According to r2SCAN+rVV10, the band of the antisymmetric Si-H stretch of SiH3 bonded to Si (one mode per cell) at the reacting site after the step SiH4(g) → SiH3* + H* (at an atom of a step's edge and the lower terrace's nearest (bare Si and bare C); with very narrow terraces) on otherwise H-covered 4H-SiC(000-1) with bilayer steps (slab model with a cell area of 2.6 nm²) (remark: not checked against measurements; the product may have lower forms) has an IR intensity per cell with the field normal to the surface of 0.0 km/mol.

According to r2SCAN+rVV10, a surface O atom (bonded to H and 2 Al; donating an H bond to O; 2.5 Å below the adsorbate-free surface's top heavy atom) beside intact adsorbed BH3 on amorphous Al$_{2}$O$_{3}$ bearing 7.2 OH groups per square nanometer (θ = 0.90 nm⁻²) (remark: one small patch, and a learned potential made the glass; the surface is metastable, as it has a lower form; a bond of the surface opens) has a bonded O–H distance of 1.01 Å, a distance from O to its nearest bonded Al neighbour of 1.79 Å, a maximum O–Al bond length of 1.80 Å and a length of the hydrogen bond donated to oxygen, measured between H and the acceptor of 1.64 Å.

According to harmonic transition-state theory on r2SCAN+rVV10//rev-vdW-DF2, the dissociation of adsorbed SiH$_{2}$(CH$_{3}$)$_{2}$ into adsorbed SiH(CH$_{3}$)$_{2}$ and H on Ir(111) (remark: the same calculation in rev-vdW-DF2 missed its lab check on barriers; it probably has a faster way to split; no saddle, as the path falls straight to the products; a reactant or product has no intact minimum) has a log10 of the reverse reaction rate per site in s⁻¹ at unit coverages and 300 °C of -1.6.

According to HSE06, wz-GaN with a cation-site Gd concentration of 25% (0 GPa, Ga$_{36}$Gd$_{12}$N$_{48}$ quasirandom supercell, single configuration, one polar domain) (remark: the same calculation in r2SCAN+rVV10 missed its lab check) has a d33 piezoelectric coefficient of 9.2 pm/V, a d31 piezoelectric coefficient of -4.2 pm/V, a d15 piezoelectric coefficient of -4.7 pm/V and a d$_{33}$,f of a substrate-clamped film along the c axis of 5.50 pm/V.

According to HSE06, interstitial N in rhombohedral YOF (R-3m) (with the pure elements as reservoirs) (remark: a lower state may be missing; not checked against measurements) has a formation energy (E$_{F}$ = E$_{g}$/2) of 4.43 eV, a most stable charge state with the Fermi level at midgap of -1 e, a formation energy in the +3 charge state with the Fermi level at the valence band maximum of -1.14 eV, a formation energy in the +2 charge state with the Fermi level at the valence band maximum of -0.12 eV, a formation energy in the +1 charge state with the Fermi level at the valence band maximum of 1.99 eV and a formation energy in the -1 charge state with the Fermi level at the valence band maximum of 7.75 eV.

At the PBEsol on HSE06 geometries level, Pt on Ga's site in InGaZnO4 (P2/m) (Ga and Zn ordered in rows, charge +2, spin 1/2, about C1 symmetry, nucleus: O with 1 Pt at 1.91 Å, 1 Ga at 1.93 Å and 1 Zn at 2.11 Å, 1.91 Å from the atom with the most spin) shows a ¹⁷O Fermi contact term of -24.7 MHz, an A$_{dip}$(¹⁷O) (A∥ = A$_{iso}$ + 2A_dip) of -17.4 MHz, a quadrupolar coupling constant χ of oxygen-17 of 9.25 MHz and a N↑ − N↓ in the atom's Voronoi cell of 0.105 electrons.

At the PBEsol level, Sc-doped monoclinic ZrO$_{2}$ (P21/c) with Sc on 6.25% of cation sites and charge-compensating vacancies on 1.56% of O sites (-1% biaxial strain relative to the polar phase's (111) plane, lowest-energy orientation for this phase, one Zr$_{30}$Sc$_{2}$O$_{63}$ SQS cell) (remark: not checked against measurements; the monoclinic phase is strongly distorted) shows a pseudocubic lattice parameter, shortest axis of 5.068 Å, a b$_{pc}$ (a$_{pc}$ ≤ b$_{pc}$ ≤ c$_{pc}$) of 5.169 Å and a longest pseudocubic axis of 5.360 Å.

At the a collision-limit estimate on ωB97M(2)//PBE0-D3(BJ) level, the gas-phase reaction GeCl3(acac) → GeCl3 + acac (acac: acetylacetonato) (remark: not checked against measurements) shows an upper bound on log10(k∞/s⁻¹) at 200 °C of -12.5, an upper bound on log10(k∞/s⁻¹) at 300 °C of -6.7 and an upper bound on log10(k∞/s⁻¹) at 400 °C of -2.6.

According to ωB97M-V//ωB97X-D3(BJ) (ωB97X-V for some structures), the exit-channel complex of the gas-phase MoF5 + AlCl3 → MoClF4 + AlCl2F ligand exchange (2S+1 = 2) (remark: not checked against measurements) has a relative enthalpy ΔH at 298 K (isolated reactants taken as zero) of -177.9 kJ mol⁻¹.

According to RPBE//rev-vdW-DF2, CH$_{2}$NH(ads) on the mixed Si–Ti termination of C54-TiSi$_{2}$(131) (unit cell edges a < b < c) (remark: the same calculation in rev-vdW-DF2 missed its lab check) has an adsorption energy E$_{ads}$ (negative = bound) of -1.48 eV and a formation energy relative to CH$_{4}$(g), NH$_{3}$(g) and H$_{2}$(g) of 0.98 eV.

According to LAK on r2SCAN geometries, a Zn atom (bonded to 4 O; 3.12 Å from the defect) at interstitial H (charge -1; as H on metal; nearest metals Ga at 1.6 Å, Ga at 2.1 Å, Ga at 2.9 Å, Zn at 3.1 Å and Zn at 3.2 Å) in amorphous Ga-Zn mixed oxide with a molar Ga-to-Zn ratio of 2:1 (remark: such values missed their lab check; a learned potential made the glass; usually not the lowest form at this charge; includes a lasting rearrangement of the glass) has a ⁶⁷Zn NMR quadrupolar coupling parameter C_Q of -18.1 MHz.

At the r2SCAN+rVV10 level, ZrO$_{2}$ (polar orthorhombic Pca2₁) doped with La on 6.25% of the cation sublattice and charge-balanced by vacancies on 1.56% of O sites ((111)-oriented film at +1% biaxial strain, single Zr$_{30}$La$_{2}$O$_{63}$ special quasirandom structure) (remark: not checked against measurements) shows a ⟨ε^S⟩, static relative permittivity of 27.8, an out-of-plane static dielectric constant at fixed strain of 27.3, an average high-frequency dielectric constant ε$_{∞}$ of 5.01, a static dielectric constant along the long a axis at fixed strain of 23.0, an ε$_{22}$^S (static) of 28.7 and a static dielectric constant parallel to the polarization axis c at constant strain of 31.7.

At the r2SCAN-D4/SMD//B3LYP-D4 with no outer waters level, the aqueous half-reaction [VOF2(OH)(H2O)2] + H⁺ + e⁻ ⇌ [VOF2(H2O)3] (remark: the same calculation in ωB97M-V/SMD missed its lab check; the method's mean absolute error on like measurements is 0.26 V) shows a standard electrode potential relative to the standard hydrogen electrode (SHE) of 0.36 V.

At the r2SCAN on r2SCAN+rVV10 geometries level, reacted SiH3(NiPr2) (split into C6H16NSi (on Si) and H (on Si)) on bare Si(100) in the p(2×2) buckled-dimer reconstruction (θ = 0.85 nm⁻²) (remark: other products may be lower) shows an adsorbate-induced vacuum level shift relative to the adsorbate-free surface of -1.28 eV.

According to ωB97M-V//ωB97X-D3(BJ), gas-phase elimination of an atomic chlorine anion from GeClBr$_{3}$⁻ to leave GeBr$_{3}$ (remark: not checked against measurements) has an E$_{diss}$ at 0 K of 2.28 eV.

According to PBEsol, interstitial C at the 60° dislocation with Burgers vector b = 1/2⟨110⟩ in Rh (Fm-3m, No. 225) (b = 1/2⟨110⟩, ξ ∥ ⟨110⟩, (111) glide plane, defect repeated periodically every 8.0 Å along the line) (remark: the same calculation in r2SCAN missed its lab check in other metals) has a dislocation binding energy E$_{b}$ (E$_{b}$ > 0 means attraction) of 0.74 eV.

According to r²SCAN, an O atom (bonded to 3 In; 3.06 Å from the defect) at interstitial H (charge -1; as H on metal; nearest metals Zn at 1.7 Å, In at 1.9 Å, In at 2.9 Å, Zn at 3.1 Å and In at 3.5 Å) in amorphous In-Ga-Zn oxide (In:Ga:Zn = 5:1:3) (remark: not checked against measurements; a learned potential made the glass; usually not the lowest form at this charge; includes a lasting rearrangement of the glass; without the cell's charged background, about 0.2 eV higher per unit of positive charge; with the core hole its sign may differ) has an initial-state chemical shift of the O 1s binding energy from its mean in the defect-free film of -0.07 eV and an O 1s binding energy shift without final-state effects, relative to the same atom in the absence of the defect of 0.09 eV.

At the PBE0-D3(BJ)//ωB97X-D3(BJ) level, the protolytic elimination of HCl from TiCl$_{4}$ + N$_{2}$H$_{4}$ to form Ti(NH$_{2}$NH)Cl$_{3}$ in the gas phase (remark: the same calculation in ωB97M-V missed its lab check on activation energies; the saddle lies below the separated products) shows a ΔH‡ (298 K, singlet path, vs. separated reactants) of -1.1 kJ mol⁻¹.

At the rev-vdW-DF2 level, the band of the bend of OH bonded to two Zr (the lower in wavenumber of 2 such; 3 modes per cell) on hydroxylated monoclinic ZrO2(-111), with 4.5 bridging OH per nm² (1.3 nm² cell) (remark: not checked against measurements) shows an IR intensity per cell with the field normal to the surface of 100 km/mol.

At the r2SCAN ΔSCF on r2SCAN+rVV10 geometries level, a C atom (bonded to 2 O and C, and to O of the surface) of intact adsorbed CF3COOH on amorphous HfO$_{2}$ bearing 6.7 OH groups per square nanometer (θ = 0.84 nm⁻²) (remark: its lab check passed, but had no case like this; one small patch, and a learned potential made the glass; at best metastable, as a reacted form is lower; a bond of the surface opens) shows a C 1s BE (vs. E$_{vac}$ of the adsorbate-free surface, one-point calibration to experiment) of 294.01 eV.

At the ωB97M-V/SMD//B3LYP-D4 level, the first transition state in the aqueous cleavage of the Si-Si bond of SiH2(OH)-Si(SiH3)(GeH3)2 (a cluster model of SiGe) by HF2⁻ (3 further explicit waters, etchant at 1 mol/L, associative path; at this point: Si-F forms and 2 H transfers) shows a WBI of the Si–Si bond to the leaving group of 0.94, an IAO charge on the central Si atom of 0.90 e, a net atomic charge of the leaving Si from IAO population analysis of -0.12 e and a WBI of the forming Si–F bond of 0.14.

According to harmonic transition-state theory on RPBE//rev-vdW-DF2, the surface reaction SiHN(C(CH$_{3}$)(NCH$_{3}$))(CH$_{3}$)(ads) → Me-amd(ads) + SiH(ads) on Ni(111) (Me-amd: N,N'-dimethylacetamidinate) has a 200 °C forward rate constant, log10(k/s⁻¹) of 11.0, a 300 °C forward rate constant, log10(k/s⁻¹) of 11.3, a 400 °C forward rate constant, log10(k/s⁻¹) of 11.6 and a log10 of the reverse reaction rate per site in s⁻¹ at unit coverages and 300 °C of 10.5.

At the r2SCAN with a full core hole level, an O atom (neighbours Ga at 1.85 Å (which has 4 O), Ga at 1.89 Å (4 O), Ga at 1.96 Å (5 O)) in amorphous multicomponent oxide with In, Ga and Zn cations in a mole ratio of 1:3:2 (defect-free, melt-quenched sample 4, broadened by 1 eV, energy scale aligned to the experimental peak of ZnO) (remark: not checked against measurements; a learned potential made the glass) shows a X-ray absorption cross-section σ at O K-edge peak 1 of 2 of 1.16 Mb and a σ$_{abs}$ at O K-edge peak 2 of 2 of 1.20 Mb.

At the r²SCAN level, O at the Ge position in zinc-blende GeSi (F-43m, No. 216) (ordered model, charge state 0, off-center O after relaxation, akin to a vacancy–interstitial complex) shows a minimum principal value of the onsite force-constant tensor Φ$_{ii}$ of the oxygen atom of 2.8 eV/Å², a middle eigenvalue of the on-site force-constant matrix of O of 5.0 eV/Å² and a largest eigenvalue of the on-site force-constant matrix of O of 34.4 eV/Å².